Relaxed structures from a DFT study of Hf(NEtMe)4 adsorbed on bare hexagonal La2O3(0001)

They can include metastable forms and reference structures, such as a clean host or a free molecule. Learned potentials proposed many of the starting structures, and made any amorphous part.

A slab (C12H32HfLa36N4O54), relaxed in r2SCAN+rVV10 with the first 45 atoms held:
139
Lattice="11.7859 0 0 -5.893 10.2069 0 0 0 34" pbc="T T F"
O 1.963 1.134 5
O 5.891 1.134 5
O 9.82 1.134 5
O -0.001 4.536 5
O 3.927 4.536 5
O 7.856 4.536 5
O -1.966 7.938 5
O 1.963 7.938 5
O 5.891 7.938 5
La -0.001 2.267 5.603
La 3.928 2.267 5.603
La 7.856 2.267 5.603
La -1.965 5.67 5.603
La 1.963 5.67 5.603
La 5.892 5.67 5.603
La -3.93 9.072 5.603
La -0.001 9.072 5.603
La 3.928 9.072 5.603
O 3.926 0 7.106
O 7.855 0 7.106
O 11.784 0 7.106
O 1.962 3.402 7.106
O 5.891 3.402 7.106
O 9.819 3.402 7.106
O -0.002 6.805 7.106
O 3.926 6.805 7.106
O 7.855 6.805 7.106
La 1.96 1.131 8.585
La 5.888 1.131 8.585
La 9.817 1.131 8.585
La -0.005 4.533 8.585
La 3.924 4.533 8.585
La 7.853 4.533 8.585
La -1.969 7.936 8.585
La 1.96 7.936 8.585
La 5.888 7.936 8.585
O -0.004 2.265 9.241
O 3.924 2.265 9.241
O 7.853 2.265 9.241
O -1.968 5.668 9.241
O 1.96 5.668 9.241
O 5.889 5.668 9.241
O -3.933 9.07 9.241
O -0.004 9.07 9.241
O 3.924 9.07 9.241
O 1.965 1.099 11.013
O 5.914 1.147 11.02
O 9.796 1.141 11.045
O 3.895 4.546 11.018
O 7.844 4.489 11.03
O 0.039 4.551 11.04
O 1.961 7.912 11.045
O 5.908 7.947 11.036
O -2.006 7.965 11.024
La 0.017 2.264 11.672
La 3.925 2.266 11.706
La 7.846 2.256 11.704
La -1.972 5.671 11.666
La 1.976 5.669 11.71
La 5.877 5.651 11.673
La -3.941 9.08 11.695
La -0.016 9.082 11.676
La 3.926 9.067 11.668
O 11.727 0.075 13.141
O -1.835 3.48 13.136
O 7.843 6.638 13.143
O 4.037 6.829 13.14
O -0.169 6.903 13.136
O 4.011 0.103 13.222
O 2.016 3.244 13.202
O 5.748 3.422 13.217
O 1.925 10.099 13.163
La 9.886 1.112 14.606
La -0.07 4.501 14.619
La 7.847 4.596 14.642
La -1.911 7.904 14.648
La 5.846 7.88 14.602
La 1.949 8.013 14.619
La 1.934 1.093 14.707
La 5.922 1.12 14.743
La 3.911 4.565 14.738
O 1.904 5.722 14.909
O 7.92 2.283 14.98
O -3.957 9.001 14.989
O 3.945 9.073 15.243
O -0.015 2.269 15.322
O -1.969 5.664 15.341
O 5.889 5.671 15.355
O 0.003 9.056 15.36
O 3.915 2.255 15.564
H 8.121 0.072 16.794
H 3.824 7.005 16.9
H 1.445 3.339 17.122
H 1.367 5.095 17.122
H 7.597 2.925 17.215
H -3.274 8.882 17.183
H 6.05 3.749 17.257
H -1.775 9.781 17.293
N 3.316 4.296 17.444
H -5.399 9.99 17.402
N 2.381 0.727 17.538
N 5.915 1.653 17.522
C 1.862 4.239 17.602
H 0.441 1.512 17.748
Hf 3.867 2.226 17.663
C 6.62 2.924 17.715
C -2.774 9.679 17.755
C 8.015 0.304 17.856
C 3.477 6.76 17.908
H 2.394 6.91 17.947
C 0.995 0.596 17.958
H 0.109 9.835 17.985
H 8.646 1.167 18.083
C 6.556 0.538 18.227
C 3.874 5.342 18.301
H 4.965 5.272 18.265
H 2.517 9.657 18.41
H 3.933 7.483 18.588
H 1.553 4.228 18.658
H 6.775 3.184 18.771
H 0.885 0.362 19.025
H -1.992 8.325 19.24
C -2.601 9.232 19.206
H 6.494 0.667 19.316
H 3.581 5.163 19.347
H 1.861 2.269 19.682
H -3.562 8.997 19.666
N 3.97 2.363 19.769
H -2.112 10.007 19.799
H 5.967 2.167 20.324
C 2.665 2.405 20.408
H 5.463 4.552 20.741
C 5.01 2.429 20.775
H 2.461 3.353 20.928
H 2.557 1.598 21.154
C 5.175 3.786 21.464
H 4.822 1.666 21.552
H 4.256 4.112 21.952
H 5.952 3.73 22.23

A slab (C12H32HfLa36N4O54), relaxed in r2SCAN+rVV10 with the first 45 atoms held:
139
Lattice="11.7859 0 0 -5.893 10.2069 0 0 0 34" pbc="T T F"
O 1.963 1.134 5
O 5.891 1.134 5
O 9.82 1.134 5
O -0.001 4.536 5
O 3.927 4.536 5
O 7.856 4.536 5
O -1.966 7.938 5
O 1.963 7.938 5
O 5.891 7.938 5
La -0.001 2.267 5.603
La 3.928 2.267 5.603
La 7.856 2.267 5.603
La -1.965 5.67 5.603
La 1.963 5.67 5.603
La 5.892 5.67 5.603
La -3.93 9.072 5.603
La -0.001 9.072 5.603
La 3.928 9.072 5.603
O 3.926 0 7.106
O 7.855 0 7.106
O 11.784 0 7.106
O 1.962 3.402 7.106
O 5.891 3.402 7.106
O 9.819 3.402 7.106
O -0.002 6.805 7.106
O 3.926 6.805 7.106
O 7.855 6.805 7.106
La 1.96 1.131 8.585
La 5.888 1.131 8.585
La 9.817 1.131 8.585
La -0.005 4.533 8.585
La 3.924 4.533 8.585
La 7.853 4.533 8.585
La -1.969 7.936 8.585
La 1.96 7.936 8.585
La 5.888 7.936 8.585
O -0.004 2.265 9.241
O 3.924 2.265 9.241
O 7.853 2.265 9.241
O -1.968 5.668 9.241
O 1.96 5.668 9.241
O 5.889 5.668 9.241
O -3.933 9.07 9.241
O -0.004 9.07 9.241
O 3.924 9.07 9.241
O 5.878 1.116 11.049
O 9.838 1.128 11.012
O 1.941 1.167 11.027
O -0.022 4.516 11.007
O 3.944 4.529 11.036
O 7.855 4.551 11.042
O -1.926 7.933 11.029
O 5.857 7.905 11.042
O 1.95 7.958 11.021
La -0.014 2.28 11.687
La 3.915 2.268 11.684
La 7.866 2.26 11.661
La -1.947 5.671 11.685
La 1.945 5.668 11.709
La 5.891 5.655 11.694
La -3.932 9.069 11.658
La 0.008 9.065 11.704
La 3.907 9.075 11.68
O 3.784 -0.001 13.104
O 7.944 0.077 13.146
O 5.939 3.347 13.148
O -3.859 6.904 13.112
O 9.776 3.379 13.172
O 1.924 3.51 13.214
O 0.094 6.716 13.187
O 3.775 6.745 13.246
O 5.91 10.12 13.155
La 1.966 1.09 14.62
La 5.91 1.207 14.587
La 7.9 4.503 14.601
La -2.018 7.946 14.59
La 5.902 7.99 14.624
La 9.771 1.099 14.66
La 3.956 4.566 14.719
La -0.019 4.456 14.766
La 1.938 7.937 14.752
O 5.958 5.696 15.041
O -0.034 9.145 14.985
O -0.025 2.181 15.181
O 3.917 2.258 15.167
O -1.982 5.693 15.194
O 7.85 2.277 15.339
O -3.932 9.067 15.336
O 3.932 9.054 15.29
O 1.942 5.61 15.597
H -0.447 6.933 16.917
H 2.389 2.694 17.029
H 5.803 4.174 17.001
H 4.475 3.081 17.344
H 5.627 6.452 17.257
H -0.428 8.659 17.271
H -1.756 3.756 17.417
H 1.681 9.781 17.41
H 4.068 7.226 17.512
N 1.448 7.698 17.455
N 4.03 5.105 17.581
H -1.5 5.482 17.622
C -0.012 7.692 17.582
H -0.064 2.225 17.671
C 4.967 3.987 17.701
N 0.275 4.296 17.662
Hf 1.974 5.627 17.724
C 4.696 6.383 17.837
C -1.142 4.509 17.944
C 1.999 8.924 18.036
H 3.087 8.89 17.953
C 2.02 2.554 18.052
C 0.569 2.958 18.192
H 2.16 1.501 18.308
H -0.372 7.481 18.598
H 2.66 3.133 18.724
H 6.357 2.919 18.931
H 4.938 6.554 18.894
H -1.366 4.383 19.014
C 5.596 3.694 19.062
H 0.294 2.921 19.259
H 6.092 4.569 19.486
C 1.603 9.217 19.479
H 0.535 9.421 19.575
H 4.864 3.329 19.782
N 2.033 5.66 19.831
H 2.139 10.098 19.839
H -0.068 5.803 19.889
H 1.851 8.373 20.119
H 4.017 5.196 20.189
C 0.788 5.802 20.564
C 3.139 5.493 20.755
H 3.811 7.549 20.948
H 0.726 6.731 21.151
H 0.642 4.969 21.272
H 2.919 4.658 21.447
C 3.502 6.721 21.591
H 2.669 7.064 22.207
H 4.332 6.487 22.263

The free adsorbate (C12H32HfN4), relaxed in r2SCAN+rVV10:
49
C12H32HfN4
Hf -0.41 0.061 0.124
C -0.104 3.454 -2.044
C -0.81 2.846 -0.835
N -1.288 1.487 -1.03
C -2.366 1.379 -1.989
H 0.726 2.821 -2.361
H -0.788 3.563 -2.886
H 0.287 4.446 -1.805
H -1.648 3.498 -0.537
H -0.119 2.851 0.023
H -2.759 0.361 -1.998
H -3.197 2.054 -1.733
H -2.054 1.621 -3.013
C 2.97 -1.897 -1.322
C 2.326 -1.38 -0.037
N 1.611 -0.124 -0.183
C 2.489 0.988 -0.487
H 3.751 -1.224 -1.677
H 2.221 -1.992 -2.111
H 3.425 -2.876 -1.158
H 1.623 -2.135 0.335
H 3.106 -1.276 0.737
H 3.327 1.043 0.227
H 1.948 1.936 -0.421
H 2.922 0.939 -1.495
C 1.332 1.008 3.514
C 0.238 0.043 3.066
N -0.67 0.591 2.069
C -1.595 1.569 2.602
H 0.912 1.908 3.966
H 1.937 1.306 2.655
H 1.987 0.54 4.252
H 0.715 -0.855 2.65
H -0.338 -0.298 3.941
H -2.274 1.909 1.817
H -1.094 2.459 3.009
H -2.205 1.142 3.411
C -0.532 -3.537 -1.714
C -1.218 -2.186 -1.532
N -1.318 -1.73 -0.153
C -2.113 -2.582 0.701
H -0.42 -3.769 -2.775
H -1.114 -4.339 -1.26
H 0.459 -3.533 -1.256
H -2.219 -2.227 -1.993
H -0.657 -1.429 -2.107
H -1.652 -3.564 0.872
H -3.111 -2.761 0.273
H -2.244 -2.105 1.673
